DFT results

| Compound | Space group | Case | Theory | Surface energy per unit area [J/m^2] |
|---|---|---|---|---|
| 6H-SrIrO3 | - | (010) facet, a half-occupied layer of SrIrO termination above 2 O | r²SCAN | 1.05 |
| Sr3Al2P4 | C2/c, monoclinic | (110) facet, Sr termination above P | r²SCAN | 0.82 |
| CeCu2Zn3 | P6/mmm | (10-11) surface, ending in half a plane of Zn over Cu | r²SCAN | 1.38 |
| V3SiC | Cmcm, orthorhombic | (010) facet, a half-occupied layer of Si termination above 2 V | r²SCAN | 2.63 |
| anti-K2NiF4-type Ca4As2O | - | (001) facet, Ca termination above As | r²SCAN | 0.64 |
| Sr6Bi2AsP | P2_1/c, monoclinic | (001) facet, a half-occupied layer of Sr2Bi2 termination above 2 Sr | r2SCAN+rVV10 | 0.97 |
| A15 V3Ir | - | (111) facet, a half-occupied layer of Ir termination above 3 V | r²SCAN | 3.43 |
| C18H16CdN14O2 | P-1, triclinic | (2-10) facet, H termination above H3N | r2SCAN+rVV10 | 0.25 |
| SnB5O7F3 | Cmc2_1, orthorhombic | (010) facet, 2 F termination above F | r²SCAN | 0.19 |
| La4Cu3MoO12 | P2_1/m, monoclinic | (100) facet, 4 O termination above 2 Cu | r²SCAN | 0.62 |
| Ba2ZnF6 | I4/mmm, tetragonal | (103) facet, a half-occupied layer of F termination above F and F | r²SCAN | 0.42 |
| Ti3P-type Ta3Ge | - | (100) facet, Ta termination above Ge and Ta | r²SCAN | 2.64 |